DFT results

Within DFT-PBE, cubic GdAl₂ (space group Fd3̄m) is found to have a ρ_calc of 5.66 g/cm³, an energy relative to the most stable decomposition products of -96 meV/atom, a crystal binding energy relative to isolated atoms of 4.05 eV/atom and a density of states at the Fermi level of 0.54 per eV per atom. Experimentally, GdAl2 (Fd-3m) has a density of 5.689 g/cm³ (X-ray density).